First-principles data

1. amorphous SiO2 with 4.1 OH per nm², carrying the product of Ru(chd)(CO)3 → Ru(chd)(CO)2* + CO, reaction Ru(chd)(CO)2* + H2 → Ru(chd)(CO)(H2)* + CO (with the co-reactant's H-H bond parted), surface cell area 1.45 nm², p = 10 Pa: transition-state theory on HSE06-D3(BJ)//r2SCAN+rVV10 (remark: not checked against measurements; a higher saddle may lie on the way; one patch of a glass that a learned potential made; the precursor's own reaction is doubtful; the slab has a lower form) log10 of the first-order rate constant for reaction of the adsorbed species, in s⁻¹, at 250 °C -2.7